Calculated properties

chalcopyrite MgSnAs2 in I-42d by r2SCAN+rVV10 -> hydrogenic donor ionization energy E$_{D}$ 9.0 meV, donor Bohr radius 67.2 angstrom, effective static dielectric constant seen by a point charge 12.0
triclinic SrCaLaSbO$_{6}$ in P$\bar{1}$ by r²SCAN -> hydrogenic donor ionization energy E$_{D}$ 45.73 meV, donor Bohr radius 8.0 angstrom, effective static dielectric constant seen by a point charge 20.1
Sc2In4O9 in P-3c1 by r²SCAN -> hydrogenic donor ionization energy E$_{D}$ 27.1 meV, donor Bohr radius 18.7 angstrom, effective static dielectric constant seen by a point charge 14.1
NaInO2 in R-3m by r²SCAN -> hydrogenic donor ionization energy E$_{D}$ 57.6 meV, donor Bohr radius 13.0 angstrom, effective static dielectric constant seen by a point charge 9.6
tetragonal ZnBeSi$_{2}$N$_{4}$ in I$\bar{4}$ by r²SCAN -> hydrogenic donor ionization energy E$_{D}$ 87.0 meV, donor Bohr radius 9.2 angstrom, effective static dielectric constant seen by a point charge 9.0
orthorhombic MgZn$_{2}$S$_{3}$ in Cmc2$_{1}$ by r²SCAN -> hydrogenic donor ionization energy E$_{D}$ 59.3 meV, donor Bohr radius 15.8 angstrom, effective static dielectric constant seen by a point charge 7.7
orthorhombic Mg$_{2}$GaSbN$_{4}$ in Pmn2$_{1}$ by r²SCAN -> hydrogenic donor ionization energy E$_{D}$ 35.9 meV, donor Bohr radius 22.0 angstrom, effective static dielectric constant seen by a point charge 9.1
trigonal Mg$_{5}$In$_{2}$Se$_{8}$ in P$\bar{3}$m1 by r2SCAN+rVV10 -> hydrogenic donor ionization energy E$_{D}$ 17.7 meV, donor Bohr radius 30.0 angstrom, effective static dielectric constant seen by a point charge 13.5
orthorhombic MgCd$_{2}$Se$_{3}$ in Imm2 by r²SCAN -> hydrogenic donor ionization energy E$_{D}$ 29.4 meV, donor Bohr radius 28.2 angstrom, effective static dielectric constant seen by a point charge 8.7
Al2Si2O7 in C2/c by r²SCAN -> hydrogenic donor ionization energy E$_{D}$ 198.9 meV, donor Bohr radius 5.9 angstrom, effective static dielectric constant seen by a point charge 6.3
tetragonal ZnIn$_{2}$PbP$_{4}$ in I$\bar{4}$2m by r²SCAN -> hydrogenic donor ionization energy E$_{D}$ 2.1 meV, donor Bohr radius 213.0 angstrom, effective static dielectric constant seen by a point charge 16.3
rhombohedral MgZrN$_{2}$ in R$\bar{3}$m by r²SCAN -> hydrogenic donor ionization energy E$_{D}$ 3.4 meV, donor Bohr radius 45.5 angstrom, effective static dielectric constant seen by a point charge 46.0
cubic AgAl$_{5}$S$_{8}$ in F$\bar{4}$3m by r²SCAN -> hydrogenic donor ionization energy E$_{D}$ 34.6 meV, donor Bohr radius 19.1 angstrom, effective static dielectric constant seen by a point charge 10.8
tetragonal In$_{2}$SeS$_{2}$ in I4$_{1}$md by r2SCAN+rVV10 -> hydrogenic donor ionization energy E$_{D}$ 72.4 meV, donor Bohr radius 13.3 angstrom, effective static dielectric constant seen by a point charge 7.6
hexagonal Ba$_{3}$(BO$_{3}$)(PO$_{4}$) in P6$_{3}$mc by r²SCAN -> hydrogenic donor ionization energy E$_{D}$ 122.4 meV, donor Bohr radius 5.5 angstrom, effective static dielectric constant seen by a point charge 12.5
hexagonal Ba$_{3}$(BO$_{3}$)As in P6$_{3}$/mmc by r²SCAN -> hydrogenic donor ionization energy E$_{D}$ 130.2 meV, donor Bohr radius 4.29 angstrom, effective static dielectric constant seen by a point charge 14.1
BaGe7N10 in Pc by r²SCAN -> hydrogenic donor ionization energy E$_{D}$ 18.8 meV, donor Bohr radius 23.1 angstrom, effective static dielectric constant seen by a point charge 17.0
rhombohedral Zn$_{2}$TeSe in R3m by r2SCAN+rVV10 -> hydrogenic donor ionization energy E$_{D}$ 17.8 meV, donor Bohr radius 39.8 angstrom, effective static dielectric constant seen by a point charge 10.1
CdSiP$_{2}$ chalcopyrite by r²SCAN -> hydrogenic donor ionization energy E$_{D}$ 35.2 meV, donor Bohr radius 16.8 angstrom, effective static dielectric constant seen by a point charge 12.1
ZnInPS in R3m by r²SCAN -> hydrogenic donor ionization energy E$_{D}$ 17.6 meV, donor Bohr radius 36.8 angstrom, effective static dielectric constant seen by a point charge 11.1
monoclinic SbAs$_{3}$Se$_{6}$ in P2$_{1}$/m by r2SCAN+rVV10 -> hydrogenic donor ionization energy E$_{D}$ 1.7 meV, donor Bohr radius 77.8 angstrom, effective static dielectric constant seen by a point charge 56.8
tetragonal Ba$_{2}$SrIn$_{2}$O$_{6}$ in I4/mmm by r²SCAN -> hydrogenic donor ionization energy E$_{D}$ 16.8 meV, donor Bohr radius 20.5 angstrom, effective static dielectric constant seen by a point charge 20.7
CdO2Sr in Pnma by r²SCAN -> hydrogenic donor ionization energy E$_{D}$ 22.7 meV, donor Bohr radius 21.2 angstrom, effective static dielectric constant seen by a point charge 14.8
Tl3Cu3Ta2S8 in C2 by r²SCAN -> hydrogenic donor ionization energy E$_{D}$ 86.5 meV, donor Bohr radius 5.6 angstrom, effective static dielectric constant seen by a point charge 17.6